rVV10 gives diindium pentatelluride(II) a ΔEf of -0.19 eV per atom. In the lab, In2Te5 (phase not stated) shows a formation enthalpy of -175.3 kJ/mol, or -0.2596 eV/atom (298.15 K). PET-OMat-S (machine-learned potential) predicts that Sc5GeS5 (C2/m, #12) has a ΔEf of -1.74 eV per atom. DFT-PBEsol predicts that ScCoC2 (P4/nmm) has a ΔEf of -0.42 eV per atom. r2SCAN+D3(BJ)-ATM gives Cs2RhF4Cl2 (I4/mmm, #139) a ΔEf of -2.17 eV per atom. DFT-PBEsol predicts that InAsP2Se6 (P21, #4) has a ΔEf of -0.10 eV per atom. hybrid DFT (HSE06) predicts that lutetium trihydride (LuH3) (P-3c1, #165) has a ΔEf of -0.66 eV per atom. hybrid DFT (HSE06) gives CaPdO3 (P6322) a ΔEf of -1.47 eV per atom. SOGGA gives MgAc2O4 (I4/mmm, #139) (remark: doubtful: it includes the strain energy of another functional's geometry) a ΔEf of -3.17 eV per atom. PET-MAD-S 1.6 (machine-learned potential) gives ordered K0.8Na0.2At (R-3m, #166) a ΔEf of -1.53 eV per atom. PET-OMAD-S (machine-learned potential) gives KAgInCl6 (C2) a ΔEf of -1.08 eV per atom. DFT (r2SCAN) predicts that PtAg3 (R-3m, #166) has a ΔEf of -0.04 eV per atom. DFT-PBEsol gives TiNb3Al6Pt6 (Pmm2) a ΔEf of -0.62 eV per atom. hybrid DFT (HSE06) gives Mo3Rh (Pm-3n, #223) a ΔEf of 0.04 eV per atom. DFT (r2SCAN) predicts that La8Ag2Al (C2/m, #12) has a ΔEf of -0.17 eV per atom. DFT (LDA) predicts that RbNaCuAs (Ama2, #40) (remark: doubtful: it includes the strain energy of another functional's geometry) has a ΔEf of -0.26 eV per atom. hybrid DFT (HSE06) gives ZrPt8 (I4/mmm, #139) (remark: doubtful: it includes the strain energy of another functional's geometry) a ΔEf of -0.61 eV per atom.